[r2SCAN+rVV10] Ba3GaSb3 (Cmce), (001) surface: IP = 3.29 eV
[r²SCAN] orthorhombic perovskite ScAlO₃, (121) face: IP = 6.84 eV
[r2SCAN+rVV10] Zn₃As₂Se₆ (No. 217), (110) face: IP = 5.86 eV
[r²SCAN] LiPbB5O10 (P21/c), (010) surface: IP = 7.24 eV
[r2SCAN+rVV10] MgZnSe2 (Pmn21), (010) surface: IP = 6.44 eV
[r²SCAN] B-type Sc2O3 (C2/m), (20-1) surface: IP = 7.24 eV
[r2SCAN+rVV10] BaSrBiInSeS4 (Cmc21), (010) surface: IP = 5.44 eV
[r2SCAN+U+rVV10] NaNiAsO₄ (No. 148), (0001) face: IP = 6.16 eV
[r²SCAN] HfSb₂O₅ (No. 60), (111) face: IP = 5.21 eV
[r²SCAN] K₃LuF₆ (No. 206), (111) face: IP = 6.81 eV
[r2SCAN+rVV10] Na₃NbSe₄ (No. 43), (110) face: IP = 4.67 eV
[r2SCAN+rVV10] Tl₂WO₄ (No. 19), (101) face: IP = 6.16 eV
[r2SCAN+U] BaMgNi3O8 (R-3m), (0001) surface, no spin: IP = 3.23 eV
[r²SCAN] Ba₁₂HgPt₅O₁₈ (No. 2), (001) face: IP = 1.95 eV
[r²SCAN] Ca₂Pb₂YInTe₆ (No. 12), (001) face: IP = 3.85 eV
[r2SCAN+U] TaMoO5 (C2/c), (11-2) surface: IP = 7.05 eV